First-principles data

We ran ωB97X-D3(BJ) on gaseous Pt(MeCp)Me3⁺ (doublet, cation of: trimethyl(methylcyclopentadienyl)platinum) and found that its zero-point energy is 6.090 eV.
When one H2O molecule in amorphous SiO_x (x = 1.75) in a supercell of composition Si40O70 (passing through a ring of 7 Si and 6 O at one periodic cell's bottleneck, centred 2.37 Å from the nearest atom of the undisturbed structure, closest contact 1.94 Å between H of the gas and O of the glass) is calculated with r²SCAN+rVV10 (remark: not checked against measurements; the glass is a bond-switching model), the barrier to permeation (highest point of the easiest path through the glass, relative to the free gas) is -0.05 eV, the barrier to diffusion (highest point of the easiest path through the glass, relative to the lowest site) is 0.59 eV and the zero-point correction to the barrier to permeation is 0.08 eV.
We ran HSE06 on vacancy-mediated N diffusion on the Si sublattice in 4H-SiC [No. 186] (path: the lowest for long-range travel within one plane, charge -2) (remark: the supercell may bias an open shell's anisotropy; not checked against measurements) and found that its slope of the migration barrier with tensile biaxial strain in the (001) plane is 39 meV/%, its slope of the migration barrier with tensile strain under uniaxial stress along [100] (minimum over orientations) is -83 meV/% and its slope of the migration barrier with tensile strain under uniaxial stress along [100] (maximum over orientations) is 144 meV/%.
We ran r2SCAN on CaPtIn2 [Cmcm] (r2SCAN structure, axes a < c < b) and found that its product ρλ of resistivity and mean free path (constant mean free path, along a) is 15.3 ×10⁻¹⁶ Ω m², its product ρλ of resistivity and mean free path (constant mean free path, along b) is 22.3 ×10⁻¹⁶ Ω m², its product ρλ of resistivity and mean free path (constant mean free path, along c) is 12.1 ×10⁻¹⁶ Ω m² and its product ρλ of resistivity and mean free path (constant mean free path, from the conductivity's mean over directions) is 15.5 ×10⁻¹⁶ Ω m².
We ran transition-state theory on rev-vdW-DF2//r²SCAN+rVV10 on the reaction HfCl4 → HfCl3* + Cl* on clean (110) surface of molybdenum (surface cell area 1.12 nm², p = 10 Pa) (remark: this method missed its lab check on sticking probabilities; an unconfirmed saddle; the product is barely a minimum; with estimated vibrations) and found that its log10 of the reverse rate constant in s⁻¹ (250 °C) is 12.6.
We ran r2SCAN on an O atom (bonded to 1 In, 1 Ga and 1 Zn; 3.70 Å from the defect) at an O vacancy (charge 0; the missing O was bonded to 3 In; nearest metals In at 1.8 Å, In at 1.9 Å, In at 2.3 Å, Ga at 3.2 Å and Zn at 3.6 Å) in low-density non-crystalline InGaZnO4 (mass density 4.75 g/cm³) (remark: such values missed their lab check; a learned potential made the glass) and found that its quadrupole coupling C_Q of ¹⁷O is 3.84 MHz and its field-gradient asymmetry η is 0.72.
When the aqueous cleavage of the Nb-O bond of NbO(OH)2-ONbO(OH)2 (a cluster model of Nb2O5) by HF with H3O⁺ (3 further explicit waters, etchant at 1 mol/L, its parts already together, a path on which the metal first binds the new group) is calculated with PBE0-D3(BJ)/SMD//B3LYP-D4 (remark: this method missed its lab check; the change with temperature is unreliable; the metal has fewer neighbors than in many solids, so may react far more easily than its film; the metal may hold too few waters; ωB97M-V's barriers on metals are below measured ones; forms with a further bridge, which can be much lower, were left out), the log10 of the Eyring rate per bond in s⁻¹ (80 °C, 1 mol/L of preassociated etchant) is 8.6.
We ran rev-vdW-DF2 on the reaction (Cp)* → CHCHCHCHCH* on Si-terminated CoSi2(111) and found that its C-C distance in the transition state (breaking bond) is 2.15 Å, its magnitude of the transition state's imaginary frequency (rigid slab) is 266 cm-1, its net Bader charge on the adsorbate in the transition state is -1.46 e and its zero-point correction to the forward barrier is -0.09 eV.